Simulation summary

cubic InP (No. 216), Be–O defect pair ($\mathrm{Be_{In}}$–$\mathrm{O_{P}}$), charge 0, atom: O with 3 In at 2.18 Å, part of the defect
functional: r²SCAN
net Bader charge on O in the ground state: -1.12 e

hexagonal La$_{2}$O$_{3}$ (No. 164), Bi dopant on a La site ($\mathrm{Bi_{La}}$), charge state 0
functional: r²SCAN
Bader charge on a single O atom at 2.2 Å from the defect centre: -1.33 e
⟨q$_{Bader}$⟩ over 3 O atoms at 2.3 Å from the defect centre: -1.34 e
⟨q$_{Bader}$⟩ over 3 O atoms at 3.0 Å from the defect centre: -1.42 e
⟨q$_{Bader}$⟩ over 3 La atoms at 3.8 Å from the defect centre: 2.10 e
Bader charge on a single O atom at 3.8 Å from the defect centre: -1.37 e
⟨q$_{Bader}$⟩ over 4 La atoms at 3.9 Å from the defect centre: 2.09 e

cubic Y$_{2}$O$_{3}$, Si–vacancy defect pair ($\mathrm{Si_{Y}}$–$\mathrm{Vac_{O}}$), charge state +1, at the Y site coordinated by 6 O at 2.25–2.33 Å
functional: r²SCAN
⟨q$_{Bader}$⟩ over 2 O atoms at 4.6 Å from the defect centre: -1.47 e
Bader charge on a single Y atom at 5.0 Å from the defect centre: 2.20 e

bare GaN(10$\bar{1}$0) surface, O atom (bonded to C; O-C 1.14 Å; one of 2 alike) of intact adsorbed W(CO)6, 1.01 nm⁻² coverage
functional: r2SCAN on r2SCAN+rVV10 geometries
remark: at best metastable, as a reacted form is lower; less sure, as electrons probably drifted into a level that the hole pulls down
Q$_{Bader}$ of O (final state, incl. core-hole charge): -0.67 e
number of electrons gained by the adsorbate on core-hole formation from Bader analysis, which overestimates the charge transfer: 0.30

α-cristobalite SiO$_{2}$ (101) with silanol number α$_{OH}$ = 4.9 nm⁻² (single silanols), surface O atom (bonded to H and Si, and to Ta of the adsorbate; donating an H bond to O; 0.2 Å below the adsorbate-free surface's top heavy atom) beside intact adsorbed TaBr5, 0.61 nm⁻² coverage
functional: r2SCAN on r2SCAN+rVV10 geometries
net Bader charge of the oxygen atom in the ground state: -1.49 e
Q$_{Bader}$ of O (final state, incl. core-hole charge): -1.08 e

monoclinic HfO$_{2}$ with a fluorinated (001) face carrying bridging fluorine at an areal density of 7.6 nm⁻², O atom (bonded to H and C; donating an H bond to O) of intact adsorbed acetylacetone (enol), 0.95 nm⁻² coverage
functional: r2SCAN on r2SCAN+rVV10 geometries
remark: one of several forms of this termination; the surface is metastable, as it has a lower form
net Bader charge of the oxygen atom in the ground state: -1.21 e
Q$_{Bader}$ of O (final state, incl. core-hole charge): -0.78 e
number of electrons gained by the adsorbate on core-hole formation from Bader analysis, which overestimates the charge transfer: 0.09

rutile GeO$_{2}$ (No. 136), Si–Si defect pair ($\mathrm{Si_{Ge}}$–$\mathrm{Si_{Ge}}$), charge state 0
functional: r²SCAN
Bader charge on a single O atom at 3.5 Å from the defect centre: -1.39 e
Bader charge on a single Ge atom at 3.9 Å from the defect centre: 2.57 e
Bader charge on a single Ge atom at 4.7 Å from the defect centre: 2.58 e

hydroxylated monoclinic ZrO2(-111), with 4.5 bridging OH per nm², O atom (in C6H17HfN2O; bonded to H and Hf, and to Zr of the surface) of the adsorbed product of the step O-Hf(NEtMe)3* + H2O → O-Hf(NEtMe)2(OH)* + HNEtMe (earlier: Hf(NEtMe)4 binds at O-H and loses NEtMe as HNEtMe), coverage 0.75 per nm²
functional: r2SCAN on r2SCAN+rVV10 geometries
remark: the product may have lower forms
net Bader charge of the oxygen atom in the ground state: -1.34 e
Q$_{Bader}$ of O (final state, incl. core-hole charge): -0.84 e
number of electrons gained by the adsorbate on core-hole formation from Bader analysis, which overestimates the charge transfer: 0.22

HfZrO4 (Pc), Ga on Hf's site next to La on Zr's site, polar orthorhombic phase, Hf and Zr in alternate (001) planes, charge -2
functional: r²SCAN
Bader charge on a single O atom at 3.2 Å from the defect centre: -1.35 e
Bader charge on a single O atom at 3.3 Å from the defect centre: -1.29 e
Bader charge on a single O atom at 3.4 Å from the defect centre: -1.36 e
Bader charge on a single O atom at 3.5 Å from the defect centre: -1.31 e
Bader charge on a single O atom at 3.6 Å from the defect centre: -1.35 e
Bader charge on a single O atom at 3.8 Å from the defect centre: -1.32 e